Calculated properties

At the DFT-r2SCAN level, rhenium at the Σ3 (110) twist boundary in body-centered cubic molybdenum (substituting on the most open Mo site, one solute atom per 0.84 nm²) (remark: this method missed its lab check) shows a segregation energy from a substitutional site in bulk Mo (negative if bound) of -0.13 eV.